Relaxed structures from a DFT study of gaseous Co(CO)2(NO)(NCMe); name: (acetonitrile)dicarbonyl(nitrosyl)cobalt

They can include metastable forms and fragments. An ion may have rearranged or come apart. Learned potentials proposed many of the starting structures.

The neutral form of Co(CO)2(NO)(NCMe) (4 C, 1 Co, 3 H, 2 N and 3 O atoms, singlet), relaxed in ωB97X-D3(BJ):
13
pbc="F F F"
Co 1.062 0.45 -1.107
C 0.629 -0.712 -2.472
O 0.428 -1.412 -3.349
C 0.308 2.037 -1.666
O -0.091 3.035 -2.048
N 2.689 0.49 -0.583
O 3.827 0.541 -0.3
C -1.762 -0.882 2.295
C -0.914 -0.455 1.183
N -0.246 -0.12 0.315
H -2.254 -1.832 2.043
H -2.528 -0.119 2.493
H -1.147 -1.021 3.195

The cation of Co(CO)2(NO)(NCMe) (4 C, 1 Co, 3 H, 2 N and 3 O atoms, charge +1, doublet), relaxed in ωB97X-D3(BJ):
13
pbc="F F F"
Co 1.158 0.347 -0.803
C 0.749 -0.759 -2.355
O 0.516 -1.384 -3.261
C 0.517 2.078 -1.497
O 0.108 3.047 -1.893
N 2.956 0.644 -0.758
O 3.974 0.744 -1.253
C -1.994 -0.924 2.311
C -1.017 -0.517 1.308
N -0.251 -0.198 0.518
H -1.884 -1.999 2.511
H -3.008 -0.722 1.936
H -1.823 -0.358 3.238

The anion of Co(CO)2(NO)(NCMe) (4 C, 1 Co, 3 H, 2 N and 3 O atoms, charge -1, doublet), relaxed in ωB97X-D3(BJ):
13
pbc="F F F"
Co 0.144 -0.111 -0.936
C 0.318 -0.589 -2.662
O 0.38 -0.832 -3.787
C -0.558 1.525 -0.968
O -0.976 2.606 -0.968
N 1.903 -0.085 -0.219
O 3.026 -0.064 -0.69
C -0.61 -0.178 2.122
C -0.733 -0.668 0.727
N -1.194 -1.485 -0.019
H -1.119 -0.849 2.834
H -1.041 0.832 2.194
H 0.459 -0.101 2.372

The neutral form of Co(CO)2(NCMe) (4 C, 1 Co, 3 H, 1 N and 2 O atoms, doublet), relaxed in ωB97X-D3(BJ):
11
pbc="F F F"
Co 0.908 0.597 -0.344
C 1.723 -0.995 -0.517
O 2.221 -2.014 -0.62
C 2.014 2.008 -0.808
O 2.69 2.873 -1.092
C -1.807 -0.836 0.663
C -0.89 0.266 0.283
N -0.776 1.461 0.165
H -2.779 -0.439 0.96
H -1.93 -1.517 -0.18
H -1.374 -1.404 1.489

The cation of Co(CO)2(NCMe) (4 C, 1 Co, 3 H, 1 N and 2 O atoms, charge +1, triplet), relaxed in ωB97X-D3(BJ):
11
pbc="F F F"
Co 1.483 0.744 -0.291
C 2.298 -0.245 -1.769
O 2.766 -0.812 -2.616
C 2.829 2.072 0.057
O 3.622 2.842 0.247
C -2.611 -0.943 0.86
C -1.308 -0.425 0.476
N -0.281 -0.018 0.173
H -2.7 -1.977 0.521
H -2.709 -0.902 1.946
H -3.39 -0.335 0.396

The anion of Co(CO)2(NCMe) (4 C, 1 Co, 3 H, 1 N and 2 O atoms, charge -1, singlet), relaxed in ωB97X-D3(BJ):
11
pbc="F F F"
Co 0.854 0.624 -0.322
C 1.775 -0.803 -0.524
O 2.403 -1.773 -0.662
C 1.987 1.866 -0.785
O 2.783 2.644 -1.107
C -1.848 -0.837 0.666
C -0.845 0.195 0.265
N -0.829 1.423 0.174
H -2.802 -0.382 0.956
H -2.017 -1.53 -0.163
H -1.46 -1.426 1.502
